First-principles data

Task: estimate the r²SCAN+rVV10 result for CaCN₂(011̄2)/SiC₂N₄(110).
Answer: ideal work of separation 0.759 J/m², shortest film–substrate distance 1.73 Å and interface dipole (ID) -0.793 eV

Task: estimate the r²SCAN+rVV10 result for Fm-3m PbTe(100) on Fd-3m Gd2Ti2O7(100).
Answer: ideal work of separation 0.442 J/m², shortest film–substrate distance 2.29 Å and interface dipole (ID) 0.140 eV

Task: estimate the r²SCAN+rVV10 result for BaNbO₃(100)/Ar(100) (remark: this method failed a lab check: work of separation).
Answer: ideal work of separation 0.180 J/m²

Task: estimate the r²SCAN+rVV10 result for MgCl₂(0001)/CuGaS₂(110), coincidence cell 2.
Answer: ideal work of separation 0.166 J/m², shortest film–substrate distance 3.39 Å and interface dipole (ID) -0.0159 eV

Task: estimate the r²SCAN+rVV10 result for Pt(110)/La₂BiO₂(103), coincidence cell 4.
Answer: ideal work of separation 2.34 J/m², shortest film–substrate distance 2.09 Å and contact potential difference Φ(Pt) − Φ(La₂BiO₂) 1.72 eV

Task: estimate the r²SCAN+rVV10 result for SrSe(100)/SrCaSn(100).
Answer: ideal work of separation 0.615 J/m², shortest film–substrate distance 2.87 Å and interface dipole (ID) -0.0621 eV

Task: estimate the r²SCAN+rVV10 result for SiGe(110)/CdTe(110).
Answer: ideal work of separation 1.11 J/m², shortest film–substrate distance 2.52 Å and interface dipole (ID) 0.808 eV

Task: estimate the r²SCAN+rVV10 result for a Pt(111) coating on TiO2-terminated SrTiO₃(001) (cubic perovskite structure) (remark: this method failed a lab check: a work of adhesion's change between two substrates).
Answer: ideal work of separation 1.27 J/m², work of adhesion (limited to the metal's work of cohesion) 1.27 J/m² and contact angle 113 °

Task: estimate the r²SCAN+rVV10 result for monoclinic Al₂O₃(100)/Si(110).
Answer: ideal work of separation 0.318 J/m², shortest film–substrate distance 2.99 Å and interface dipole (ID) 0.188 eV

Q: What does r²SCAN+rVV10 give for Cu(100)/ThN(100)?
A: The ideal work of separation is 2.28 J/m², the shortest film–substrate distance is 3.20 Å and the contact potential difference Φ(Cu) − Φ(ThN) is 2.09 eV.

Q: What does r²SCAN+rVV10 give for P63/mmc Hf(0001) on P-3m1 CaO2H2(0001) (remark: this method failed a lab check: work of separation)?
A: The ideal work of separation is 0.689 J/m².

Task: estimate the r²SCAN+rVV10 result for YP(100)/CaS(100) (remark: this method failed a lab check: work of separation).
Answer: ideal work of separation 1.50 J/m²

Q: What does r²SCAN+rVV10 give for Mo(111)/WC(101̄1), coincidence cell 2?
A: The ideal work of separation is 5.35 J/m², the shortest film–substrate distance is 2.08 Å and the contact potential difference Φ(Mo) − Φ(WC) is -0.241 eV.

Q: What does r²SCAN+rVV10 give for Pmc21 AlInN2(010) [wurtzite (10-10)] on Pna21 ZnGeN2(100)?
A: The ideal work of separation is 3.87 J/m², the shortest film–substrate distance is 1.91 Å and the interface dipole (ID) is -0.846 eV.

Task: estimate the r²SCAN+rVV10 result for CoSi₂(111)/ScAl₃(111).
Answer: ideal work of separation 2.69 J/m², shortest film–substrate distance 2.47 Å and contact potential difference Φ(CoSi₂) − Φ(ScAl₃) 0.829 eV

Q: What does r²SCAN+rVV10 give for PdAs₂(110)/CoSi₂(110)?
A: The ideal work of separation is 2.06 J/m², the shortest film–substrate distance is 2.24 Å and the contact potential difference Φ(PdAs₂) − Φ(CoSi₂) is -0.267 eV.

Q: What does r²SCAN+rVV10 give for CuAl(001)/K₂Te(110), coincidence cell 2 (remark: this method failed a lab check: work of separation)?
A: The ideal work of separation is 1.01 J/m².

Task: estimate the r²SCAN+rVV10 result for TaC(100)/ZrSiS(001).
Answer: ideal work of separation 0.811 J/m², shortest film–substrate distance 2.91 Å and contact potential difference Φ(TaC) − Φ(ZrSiS) -1.17 eV

Task: estimate the r²SCAN+rVV10 result for Ta(100)/HfN(100).
Answer: ideal work of separation 5.00 J/m², shortest film–substrate distance 2.21 Å and contact potential difference Φ(Ta) − Φ(HfN) 2.08 eV

Q: What does r²SCAN+rVV10 give for Im-3m W(100) on I-42d CuAlTe2(001) (remark: this method failed a lab check: work of separation)?
A: The ideal work of separation is 2.78 J/m².

Task: estimate the r²SCAN+rVV10 result for R-3m Ti5Al2C3(0001) on 4H SiC(0001)A (remark: this method failed a lab check: work of separation).
Answer: ideal work of separation 5.28 J/m²

Q: What does r²SCAN+rVV10 give for In(001)/AlInN₂(010) [wurtzite (10-10)] (remark: this method failed a lab check: work of separation)?
A: The ideal work of separation is 1.63 J/m².

Task: estimate the r²SCAN+rVV10 result for P42/n Zr3Si(110) on P42/n Zr3Ge(110), fit 2.
Answer: ideal work of separation 4.12 J/m², shortest film–substrate distance 2.74 Å and contact potential difference Φ(Zr₃Si) − Φ(Zr₃Ge) -0.132 eV

Task: estimate the r²SCAN+rVV10 result for Au(111)/ZnSe(111)B, coincidence cell 4 (remark: this method failed a lab check: work of separation).
Answer: ideal work of separation 1.07 J/m²

Task: estimate the r²SCAN+rVV10 result for Bi₁₂SiO₂₀(100)/monoclinic HfZrO₄(001) [ferroelectric hafnia (100)].
Answer: ideal work of separation 1.43 J/m², shortest film–substrate distance 2.04 Å and interface dipole (ID) -1.51 eV

Task: estimate the r²SCAN+rVV10 result for P42/mnm RuO2(100) on Pm-3m NbO(100).
Answer: ideal work of separation 4.67 J/m², shortest film–substrate distance 1.94 Å and contact potential difference Φ(RuO₂) − Φ(NbO) 2.46 eV

Task: estimate the r²SCAN+rVV10 result for InGaO₃(0001)/SrP(101̄0).
Answer: ideal work of separation 1.60 J/m², shortest film–substrate distance 2.29 Å and interface dipole (ID) 1.34 eV

Task: estimate the r²SCAN+rVV10 result for Pnma Ca2Ge(100) on Pnma SrCaSi(100).
Answer: ideal work of separation 1.63 J/m², shortest film–substrate distance 3.05 Å and interface dipole (ID) 0.446 eV

Q: What does r²SCAN+rVV10 give for TiRe(110)/MgO(100) (remark: this method failed a lab check: work of separation)?
A: The ideal work of separation is 1.08 J/m².

Task: estimate the r²SCAN+rVV10 result for BaSnO₃(110)/InP(110).
Answer: ideal work of separation 1.31 J/m², shortest film–substrate distance 2.18 Å and interface dipole (ID) -0.898 eV

Q: What does r²SCAN+rVV10 give for BaF₂(110)/cubic BN(110)?
A: The ideal work of separation is 0.827 J/m², the shortest film–substrate distance is 1.48 Å and the interface dipole (ID) is -2.60 eV.

Task: estimate the r²SCAN+rVV10 result for TiN(100)/NbRh₃(100).
Answer: ideal work of separation 2.70 J/m², shortest film–substrate distance 2.25 Å and contact potential difference Φ(TiN) − Φ(NbRh₃) -1.81 eV